DFT results

B3LYP-D4/C-PCM gives the second transition state in the aqueous oxidation of the Ge-Si bond of Ge(SiH3)2(OH)-SiH3 (a cluster model of SiGe) by H2O2 with HCl (3 further explicit waters, etchant at 1 mol/L, its parts already together, multistep oxidation; at this point: Ge-Si breaks) a r(Ge–Si_leaving) of 2.575 Å and a magnitude of the unstable-mode frequency of 136 1/cm.
HSE06 ΔSCF on r2SCAN+rVV10 geometries gives a C atom (in C6H18N3Ti; bonded to 3 H and N; C-N 1.48 Å) of the adsorbed product of the step Ti(NMe2)4 → Ti(NMe2)3* + NMe2* on bare Si(100) slab with p(2×2) dimer buckling (0.85 nm⁻² coverage) (remark: not checked against measurements; the product may have lower forms) a ΔBE(C 1s) referenced to C with 3 H neighbors and one N neighbor in gaseous Ti(NMe2)4, 8-atom average of 0.44 eV.